tetragonal NbFr2SeBr5 [I4mm], (100) slab, 11.3 Å film by r2SCAN+SOC (remark: doubtful: it includes the strain energy of another functional's geometry) => surface energy per unit area 0.1 J/m^2
tetragonal In2Mg4N [I41/amd], (110) slab, 4.6 Å film by DFT-PBEsol => surface energy per unit area 1.0 J/m^2
monoclinic InPS2Se2 [C2], (100) slab, 14.7 Å film by DFT-PBEsol => surface energy per unit area 0.3 J/m^2
tetragonal Sn2CuLi2 [I41/amd], (101) slab, 8.6 Å film by PET-OMat-S (machine-learned potential) => surface energy per unit area 0.7 J/m^2
tetragonal CuNiYSi2 [I-4m2], (100) slab, 11.8 Å film by DFT-PBEsol => surface energy per unit area 2.0 J/m^2
orthorhombic Sn2Pt3 [Pnma], (001) slab, 8.8 Å film by DFT (LDA) (remark: doubtful: it includes the strain energy of another functional's geometry) => surface energy per unit area 1.2 J/m^2
rhombohedral Bi2BaLi4 [R-3m], (10-11) slab, 12.4 Å film by r2SCAN+D3(BJ) => surface energy per unit area 0.6 J/m^2
MoFe2Pt3 [P4/mmm], (101) surface, 10.5 Å film by DFT-PBEsol => surface energy per unit area 2.6 J/m^2
RuO2 [C2/m], (110) surface, 9.0 Å film by DFT (LDA) (remark: doubtful: it includes the strain energy of another functional's geometry) => surface energy per unit area 2.1 J/m^2
orthorhombic Fe2LaPN [Cmcm], (100) slab, 5.6 Å film by SevenNet-l3i5 (machine-learned potential) => surface energy per unit area 1.3 J/m^2
rhombohedral Bi2Sn2Ca [R-3m], (10-11) slab, 11.6 Å film by DFT-HSE06 (remark: doubtful: it includes the strain energy of another functional's geometry) => surface energy per unit area 0.7 J/m^2
Tl5F3Br2 [C2/m], (010) surface, 4.3 Å film by PET-MAD-S 1.6 (machine-learned potential) => surface energy per unit area 0.1 J/m^2
tetragonal Al8Au [I4/mmm], (110) slab, 12.0 Å film by WC (remark: doubtful: it includes the strain energy of another functional's geometry) => surface energy per unit area 1.0 J/m^2
tetragonal RhIrBaB2 [I-4m2], (100) slab, 3.9 Å film by HSE12s (remark: doubtful: it includes the strain energy of another functional's geometry) => surface energy per unit area 1.5 J/m^2
Ti3VC2N2 [C2/m], (010) surface, 7.5 Å film by mBEEF (remark: doubtful: it includes the strain energy of another functional's geometry) => surface energy per unit area 2.9 J/m^2
tetragonal Ir5Sc4Y [P4/mmm], (110) slab, 9.1 Å film by SevenNet-l3i5 (machine-learned potential) => surface energy per unit area 1.1 J/m^2